Calculated properties

Within RPBE//rev-vdW-DF2, the reaction SiH2I2* → SiH2I* + I* on Si-terminated CoSi2(111) precovered with 3.4 (EtCp) per nm² (cell cross-section 1.49 nm^2) (remark: the layer has a lower arrangement that the search missed; a lower path may have been missed; no saddle, and the path may rise further) is found to have an apparent activation energy along the proposed path, relative to the reactant in the gas phase of 2.58 eV.
Hf on Al's site next to Si on Al's site in θ-Al2O3 in C2/m (in its lowest form at each charge) was studied in r2SCAN (remark: not checked against measurements), where its relaxation volume for q = -1, EF at the VBM equals 13.8 Å^3 and its relaxation volume in charge state -1 with the Fermi level at the conduction band minimum equals 6.6 Å^3.
A Sn-for-Ga substitution next to a Ca-for-Ga substitution (Sn_Ga–Ca_Ga) in beta-Ga2O3 in C2/m (ground-state structure at each charge state q) was studied in HSE06 (remark: not checked against measurements), where its lowest eigenvalue of the elastic dipole tensor in charge state 0 (positive for lattice expansion) equals 18.4 eV, its P2 (q = 0), elastic dipole tensor eigenvalue with P1 ≤ P2 ≤ P3 (positive for expansion) equals 20.0 eV and its maximum eigenvalue of the elastic dipole tensor Pij for q = 0 (positive = expansive) equals 23.7 eV.
gaseous SiMe3(NHtBu) (name: (tert-butylamino)trimethylsilane) was studied in binary-encounter-Bethe (BEB) theory on G0W0 levels//ωB97X-D3(BJ) (remark: not checked against measurements), where its Maxwellian EII rate coefficient at kT_e = 2 eV equals 6.1e-16 m³/s, its Maxwellian EII rate coefficient at kT_e = 3 eV equals 5.1e-15 m³/s, its Maxwellian EII rate coefficient at kT_e = 5 eV equals 3.5e-14 m³/s and its Maxwellian EII rate coefficient at kT_e = 10 eV equals 1.9e-13 m³/s.
Within r2SCAN, an O atom (bonded to 1 In and 2 Zn; 3.55 Å from the defect) at interstitial H (charge -1; as H on metal; nearest metals Ga at 1.6 Å, In at 2.1 Å, In at 2.9 Å, Zn at 3.4 Å and Ga at 3.7 Å) in amorphous oxide with a metal composition of In:Ga:Zn = 2:1:3 (remark: such values missed their lab check; a learned potential made the glass; usually not the lowest form at this charge; includes a lasting rearrangement of the glass) is found to have an oxygen-17 quadrupolar coupling C_Q of 3.70 MHz and an asymmetry parameter η of the electric field gradient tensor of 0.65.
Within LAK on r²SCAN geometries, a metal with a share of the trapped electrons at an O vacancy holding one H (charge -1; with two electrons trapped on metals) in a-InGaZnO4 (cooling rate 3 K/ps) (remark: such values missed their lab check, which had only other elements; a learned potential made the glass; some sites may ionize in a larger cell; some sites include a lasting rearrangement of the glass; most sites are probably less stable than at charge +1) is found to have an average absolute ¹¹⁵In quadrupole coupling constant C_Q over 23 sites occupied by In of 259 MHz, a ¹¹⁵In quadrupole coupling e²qQ/h (C_Q), smallest magnitude among 23 sites occupied by In of 118 MHz, an upper end of the range of ¹¹⁵In C_Q magnitudes at 23 indium sites of 422 MHz, a SD (1σ) of abs(C_Q) for ¹¹⁵In over 23 In sites of 94 MHz, a mean magnitude of the ¹¹⁵In quadrupolar coupling constant C_Q over the 6 sites coordinated by 3 O of 339 MHz and a mean magnitude of the ¹¹⁵In quadrupolar coupling constant C_Q over the 6 sites coordinated by 4 O of 247 MHz.
Within r²SCAN ΔSCF, a Be-for-Ga substitution next to an As antisite on the Ga site (Be_Ga–As_Ga) in As1 Ga1 (charge +1, atom: Ga with 4 As at 2.44 to 2.51 Å, 4.1 Å from the defect) (remark: such values missed their lab check, which had only other elements; one k-point can split like atoms by about 0.3 eV) is found to have an EB(Ga 2p) − EB(Ga 2p, perfect crystal) of 0.35 eV, a Ga 2p BE shift due to initial-state effects, relative to the perfect lattice of 0.37 eV and a core-hole screening component of the gallium 2p XPS chemical shift vs. the defect-free crystal of -0.02 eV.
The etch step (*Ge)2GeI2 + HI(g) → (*Ge)GeI3 + *GeH (HI breaking the Ge-Ge back bond; once the site has reacted with 1 HI) on Ge(100)(2×1) with two H atoms per dimer (one on each Ge) (supercell cross-section 1.28 nm²) was studied in transition-state theory on r²SCAN+rVV10 (remark: this method missed its lab check on barriers; a lower path may exist), where its log10 reaction rate (s⁻¹ per free site, from gas, 1 Torr, 25 °C) equals -13.7, its log10 reaction rate (s⁻¹ per free site, from gas, 1 Torr, 250 °C) equals -6.6, its log10 reaction rate (s⁻¹ per free site, from gas, 1 Torr, 600 °C) equals -2.6, its log base 10 of the per-second reaction rate constant of the adsorbed species at 25 °C equals -7.8, its log base 10 of the per-second reaction rate constant of the adsorbed species at 250 °C equals 0.8 and its log base 10 of the per-second reaction rate constant of the adsorbed species at 600 °C equals 5.4.